First-principles data

With DFT-PBEsol, we obtain for Ca2Mg3Ga (R-3m, no. 166) an average DOS within approximately ±0.4 eV of the Fermi level of 0.621 states/eV per atom.

Calculations on the Au_In defect in A15 Nb3In (doped with 25% gold) with optB88-vdW yield an average DOS within approximately ±0.4 eV of the Fermi level of 1.271 states/eV per atom.

With SOGGA11, we obtain for Bi substituting for Sn in Pd2CuSn (P4/mmm) (1 in 8) an average DOS within approximately ±0.4 eV of the Fermi level of 0.447 states/eV per atom.

With hybrid DFT (HSE06), we obtain for Mo2P3 (Amm2, no. 38) an average DOS within approximately ±0.4 eV of the Fermi level of 0.162 states/eV per atom.

With DFT (r2SCAN), we obtain for Ga substituting for Sn (site 2 of 3) in Mg4Pd2Sn5 (P2/m) (1 in 15) an average DOS within approximately ±0.4 eV of the Fermi level of 0.348 states/eV per atom.

With DFT (r2SCAN), we obtain for the Ag_Mg defect in SrMg4Y3 (P4/mmm, no. 123) (substituted fraction x = 1/16) an average DOS within approximately ±0.4 eV of the Fermi level of 0.903 states/eV per atom.

With DFT-PBEsol, we obtain for Sc3Zr3FeBi2 (P-62m, no. 189) an average DOS within approximately ±0.4 eV of the Fermi level of 1.164 states/eV per atom.

With DFT-PBEsol, we obtain for a neutral vanadium-on-Pt antisite (next to 3 Pd, 8 Pt and 1 V) in VPt4Pd2 (C2/m, no. 12) (periodic cell with 28 atoms) an average DOS within approximately ±0.4 eV of the Fermi level of 0.969 states/eV per atom.

Calculations on the P_S defect (site 1 of 4) in HfZrNb2S8 (C2/m, no. 12) (substituted fraction x = 1/16) with HSE12s yield an average DOS within approximately ±0.4 eV of the Fermi level of 0.291 states/eV per atom.

With DFT-PBEsol, we obtain for the Fe_Co defect (site 5 of 7) in CoCu (P3m1, no. 156) (doped with 4.76% iron) an average DOS within approximately ±0.4 eV of the Fermi level of 0.810 states/eV per atom, a spin polarisation in the vicinity of the Fermi level of -51.41 %, a net spin magnetic moment per cell of 33.74 μB and a highest spin moment of any atom of 2.504 μB.

Calculations on a sheet of TiNiSnS3 with hybrid DFT (HSE06) yield an average DOS within approximately ±0.4 eV of the Fermi level of 0.190 states/eV per atom.

Calculations on the Al_In defect in α′-Ag3In (Pm-3m, no. 221) (substituted fraction x = 1/8) with HSE03 (remark: doubtful) yield an average DOS within approximately ±0.4 eV of the Fermi level of 0.294 states/eV per atom.

Calculations on Zn substituting for Mg (4-fold site) in Mg2ScCu (P4mm) (12.5% Zn) with hybrid DFT (HSE06) yield an average DOS within approximately ±0.4 eV of the Fermi level of 0.436 states/eV per atom.

Calculations on epsilon carbide (Fe3C) with HISS yield an average DOS within approximately ±0.4 eV of the Fermi level of 0.251 states/eV per atom, a spin polarisation in the vicinity of the Fermi level of -48.79 % and a highest spin moment of any atom of 2.798 μB.

Calculations on Mo2Al2B7C (Fmm2, no. 42) (long dopant–dopant distance) with SG4 yield an average DOS within approximately ±0.4 eV of the Fermi level of 0.276 states/eV per atom.

Calculations on La3CuN3 (P4/mmm, no. 123) with r²SCAN+SOC yield an average DOS within approximately ±0.4 eV of the Fermi level of 0.216 states/eV per atom.

Calculations on MnCo2Sn (Fm-3m, no. 225) with AM05 yield an average DOS within approximately ±0.4 eV of the Fermi level of 0.478 states/eV per atom, a spin polarisation in the vicinity of the Fermi level of 37.85 % and a highest spin moment of any atom of 3.131 μB. When it is measured, the ordered moment is 4 μB (L2_1, for Mn).

With r²SCAN+D3(BJ)-ATM, we obtain for Ti2S2SeTe (Pm, no. 6) an average DOS within approximately ±0.4 eV of the Fermi level of 0.580 states/eV per atom.

With r²SCAN+SOC, we obtain for the Zr_Hf defect in HfMoN (P4/nmm, no. 129) (doped with 25% zirconium) an average DOS within approximately ±0.4 eV of the Fermi level of 0.376 states/eV per atom.

With rMS-RPBEl, we obtain for the Si_Ga defect in LaGa3 (P6_3/mmc, no. 194) (substituted fraction x = 1/18) an average DOS within approximately ±0.4 eV of the Fermi level of 0.290 states/eV per atom.

Calculations on a neutral Nb vacancy in Sr3HfNb2O9 (P4/mmm) (30-atom cell) with hybrid DFT (HSE06) yield an average DOS within approximately ±0.4 eV of the Fermi level of 0.341 states/eV per atom.

With DFT (r2SCAN), we obtain for the Br_S defect (6-fold site) in Nb3S4 (P6_3/m, no. 176) (substituted fraction x = 1/16) an average DOS within approximately ±0.4 eV of the Fermi level of 0.398 states/eV per atom.

With DFT (r2SCAN), we obtain for La2YAg6Al6 (Fmmm, no. 69) an average DOS within approximately ±0.4 eV of the Fermi level of 0.502 states/eV per atom and an enthalpy of mixing ΔH_mix from the I4/mmm end members YAg2Al2 and LaAg2Al2 of 0.856 meV per atom.

Calculations on the V_Al^{0} defect (site 8 of 9) in Pt5NiAl9 (P3m1, no. 156) (periodic cell with 45 atoms) with HSE12 yield an average DOS within approximately ±0.4 eV of the Fermi level of 0.198 states/eV per atom.

Calculations on the Cd_Pd defect (11-fold site) in Pd2Si (palladium silicide) (P31m, no. 157) (substituted fraction x = 1/18) with TASK yield an average DOS within approximately ±0.4 eV of the Fermi level of 0.144 states/eV per atom.

With DFT-PBEsol, we obtain for the Ta_V defect (site 3 of 3) in V10Si6C (P-31m, no. 162) (substituted fraction x = 1/20) an average DOS within approximately ±0.4 eV of the Fermi level of 0.681 states/eV per atom.

Calculations on Rh4InSn6 (I-42m, no. 121) with r²SCAN+SOC yield an average DOS within approximately ±0.4 eV of the Fermi level of 0.356 states/eV per atom.

Calculations on the Ag_In defect in CePd2In (P6_3/mmc, no. 194) (substituted fraction x = 1/8) with DFT (r2SCAN) yield an average DOS within approximately ±0.4 eV of the Fermi level of 0.859 states/eV per atom, a spin polarisation in the vicinity of the Fermi level of 41.15 %, a net spin magnetic moment per cell of 7.787 μB and a highest spin moment of any atom of 0.870 μB.

With GAM, we obtain for the As_P defect in V3P (Pm-3n, no. 223) (substituted fraction x = 1/8) an average DOS within approximately ±0.4 eV of the Fermi level of 0.785 states/eV per atom.

Calculations on Cl substituting for S (site 1 of 2) in Y4CS3 (I4/mmm) (1 in 12) with DFT-PBEsol yield an average DOS within approximately ±0.4 eV of the Fermi level of 0.307 states/eV per atom.

Calculations on RhIn6 (P4/mmm) with BLYP yield an average DOS within approximately ±0.4 eV of the Fermi level of 0.490 states/eV per atom.

Calculations on HfZr4TiN6 (P4mm, no. 99) with DFT (r2SCAN) yield an average DOS within approximately ±0.4 eV of the Fermi level of 0.353 states/eV per atom.